Calculations on ZnP2S3 (space group No. 143) with r2SCAN+rVV10 with independent particles and HSE06's gap, at 589 nm yield a Δn at 589 nm (for hν < direct E_g) of 0.296 and a refractive index n at 589 nm (below the direct band gap) of 2.48.
Calculations on cadmium metaarsenate (space group No. 162) with r2SCAN with independent particles and HSE06's gap, at 589 nm yield a Δn at 589 nm (for hν < direct E_g) of 0.053 and a refractive index n at 589 nm (below the direct band gap) of 1.93.
Calculations on cubic strontium titanium oxide with r2SCAN with independent particles and HSE06's gap, at 589 nm yield a Δn at 589 nm (for hν < direct E_g) of 0.000 and a refractive index n at 589 nm (below the direct band gap) of 2.32.
With r2SCAN with independent particles and HSE06's gap, at 589 nm, we obtain for CsCdScSe3 (space group No. 63) a Δn at 589 nm (for hν < direct E_g) of 0.272 and a refractive index n at 589 nm (below the direct band gap) of 2.56.